Q: What does GW (G0W0@r2SCAN) give for 3R-MoTe2 [R3m] (-1.5% biaxial strain in the (0001) plane)?
A: The theoretical band-gap energy is 1.17 eV.
In the lab, unstrained MoTe2 (P63/mmc) shows a band gap of 1.0 eV (single crystal, resistivity versus temperature).

Q: What does LC-ωPBE+SOC give for Bi2CaO6 [#162]?
A: The theoretical band-gap energy is 7.89 eV.

Q: What does HSE give for AlPd3 [#194]?
A: The theoretical band-gap energy is 0.00 eV.

Q: What does r2SCAN+SOC give for CdPdAu6 [I4/mmm] (at 6 GPa)?
A: The theoretical band-gap energy is 0.00 eV.